DFT results

Task: estimate the MACE-MPA-0 (machine-learned potential) result for MgZr3P (space group Pm-3m).
Answer: bulk modulus B 87 GPa

Task: estimate the PBEsol result for GaAg2LuS4 (space group I-4).
Answer: bulk modulus B 66 GPa

Q: What does PET-MAD-S 1.6 (machine-learned potential) give for CuRuTi (space group I4mm)?
A: The bulk modulus B is 161 GPa.

Task: estimate the PBEsol result for IrCoW (space group Imm2).
Answer: bulk modulus B 319 GPa